DFT results

Compound, System, Method, Remark, ¹⁷O NMR quadrupolar coupling parameter C_Q [MHz]
a-InGaZnO₄ at a low density of 5.24 g/cm³, "O atom (bonded to 1 In and 2 Zn at 1.89 to 2.03 Å), defect-free, quenched sample 7", LAK on r²SCAN geometries, "such values missed their lab check; a learned potential made the glass; the sign means little, as η is near 1", -3.00